Computed values

Crystal  Space group  Case  Method  Remark  Result
monoclinic Pt4Ta4SiGe3  Pm  -  HISS+SOC  -  average DOS within approximately ±0.4 eV of the Fermi level 0.347 states/eV per atom
orthorhombic Mo2W3Ta3  Amm2  Sc(Ta) (next to 2 Mo, 2 Ta and 4 W), substitution level 1/12  SOGGA11  -  average DOS within approximately ±0.4 eV of the Fermi level 0.664 states/eV per atom
Ta2Mo2S7Te  P3m1  neutral Mo vacancy (site 1 of 2), 36-atom cell  SCAN+rVV10  -  average DOS within approximately ±0.4 eV of the Fermi level 0.435 states/eV per atom
tetragonal Ta3S2  I4/mmm  neutral C(i), periodic cell with 25 atoms  rVV10  -  average DOS within approximately ±0.4 eV of the Fermi level 0.488 states/eV per atom
trigonal Sn4In2CuAu  P3m1  neutral In(Cu), periodic cell with 32 atoms  DFT-PBEsol  doubtful: the cell, or its vacuum, may be too small for this result  average DOS within approximately ±0.4 eV of the Fermi level 0.416 states/eV per atom
tetragonal Al3Ru2  I4/mmm  As(Al) (next to 6 Al and 8 Ru), 3.7% As doping  DFT-PBEsol  -  average DOS within approximately ±0.4 eV of the Fermi level 0.299 states/eV per atom
tetragonal Al4Cu3Ru  P4/mmm  -  DFT-PBEsol  -  average DOS within approximately ±0.4 eV of the Fermi level 0.342 states/eV per atom
tetragonal In3Sc2La  P4/mmm  Ta(Sc), substitution level 1/8  hybrid DFT (HSE06)  -  average DOS within approximately ±0.4 eV of the Fermi level 0.605 states/eV per atom
monoclinic Ge3SiC  C2/m  -  GFN1-xTB (tight binding)  -  average DOS within approximately ±0.4 eV of the Fermi level 0.106 states/eV per atom
tetragonal GaPt7Ca2Si3  I-4m2  -  hybrid DFT (HSE06)  -  average DOS within approximately ±0.4 eV of the Fermi level 0.211 states/eV per atom
tetragonal dihafnium silicide  I4/mcm  Nb(Hf), 6.25% Nb doping  DFT-PBEsol  -  average DOS within approximately ±0.4 eV of the Fermi level 0.447 states/eV per atom
tetragonal AlIn2Zr  I4/mmm  -  vdW-DF  -  average DOS within approximately ±0.4 eV of the Fermi level 0.360 states/eV per atom
fluorite-type CoSi2  Fm-3m  -  DFT (r2SCAN)  -  average DOS within approximately ±0.4 eV of the Fermi level 0.360 states/eV per atom
trigonal PtRhLa2P2  P3m1  -  DFT-PBEsol  -  average DOS within approximately ±0.4 eV of the Fermi level 0.467 states/eV per atom
rhombohedral MoW3Nb3Ta  R3m  -  r2SCAN+SOC  -  average DOS within approximately ±0.4 eV of the Fermi level 0.726 states/eV per atom
tetragonal Ru3Ti2Sc  P4/mmm  -  optB88-vdW  -  average DOS within approximately ±0.4 eV of the Fermi level 0.388 states/eV per atom
tetragonal ZnPt2Sc  I4/mmm  neutral Vac(Zn), periodic cell with 32 atoms  HSE03  -  average DOS within approximately ±0.4 eV of the Fermi level 0.261 states/eV per atom
tetragonal ZnPt2ScSr  I-4m2  -  HSEsol  -  average DOS within approximately ±0.4 eV of the Fermi level 0.433 states/eV per atom
Ba4In2O  P21/m  neutral N interstitial, 28-atom cell  DFT (r2SCAN)  -  average DOS within approximately ±0.4 eV of the Fermi level 0.642 states/eV per atom
NbSe2  Cm  As substituting for Se (site 2 of 2), 1 in 24  GFN1-xTB (tight binding)  doubtful: the cells may differ in a second way, such as a distortion that only some of them made, so their differences needn't come from the stated change  average DOS within approximately ±0.4 eV of the Fermi level 1.102 states/eV per atom
tetragonal Co2MnGe  P4/mmm  Si(Ge), 25% Si doping  DFT-PBEsol  -  average DOS within approximately ±0.4 eV of the Fermi level 0.451 states/eV per atom; spin polarization near the Fermi level 49.41 %; cell spin magnetic moment 20 μ_B; largest single-site spin moment (m_max) 2.952 μ_B
tetragonal Al4GaAu3La2  P-4m2  neutral Vac(La), periodic cell with 30 atoms  r2SCAN+SOC  -  average DOS within approximately ±0.4 eV of the Fermi level 0.436 states/eV per atom
tetragonal Ca8As5S  I-4  Sn(As) (site 2 of 2), substitution level 1/10  DFT-PBEsol  -  average DOS within approximately ±0.4 eV of the Fermi level 0.138 states/eV per atom
monoclinic Ni7Co2Fe3  Pm  Ag(Ni) (site 3 of 4), substitution level 1/14  HSE12  doubtful: the cells may be in different spin or electronic states, so their differences needn't come from the stated change  average DOS within approximately ±0.4 eV of the Fermi level 0.141 states/eV per atom; spin polarization near the Fermi level 20.92 %; cell spin magnetic moment 37.9 μ_B; largest single-site spin moment (m_max) 3.486 μ_B
HfTi4C2N3  C2/m  -  DFT (LDA)  -  average DOS within approximately ±0.4 eV of the Fermi level 0.334 states/eV per atom
tetragonal In4RhIr3  I4/mmm  neutral Ir(In), periodic cell with 32 atoms  DFT (r2SCAN)  -  average DOS within approximately ±0.4 eV of the Fermi level 0.535 states/eV per atom
monoclinic Hf3PdCoSi4  Cm  -  rMS-RPBEl  -  average DOS within approximately ±0.4 eV of the Fermi level 0.463 states/eV per atom
rhombohedral W15Li  R-3m  far configuration  mBEEF  -  average DOS within approximately ±0.4 eV of the Fermi level 0.467 states/eV per atom
CuZn2Al  I4/mmm  neutral Cu-on-Al antisite, 36-atom cell  hybrid DFT (HSE06)  -  average DOS within approximately ±0.4 eV of the Fermi level 0.269 states/eV per atom
monoclinic Fe3V2S4  Cm  -  MS1  doubtful  average DOS within approximately ±0.4 eV of the Fermi level 0.446 states/eV per atom; spin polarization near the Fermi level -17.04 %; largest single-site spin moment (m_max) 2.291 μ_B
A15 trimolybdenum silicide  Pm-3n  -  AM05  -  average DOS within approximately ±0.4 eV of the Fermi level 0.480 states/eV per atom
cubic Co8N  Fm-3m  P(N), substitution level 1/4  DFT (LDA)  -  average DOS within approximately ±0.4 eV of the Fermi level 1.173 states/eV per atom; spin polarization near the Fermi level -47.65 %; cell spin magnetic moment 42.14 μ_B; largest single-site spin moment (m_max) 1.826 μ_B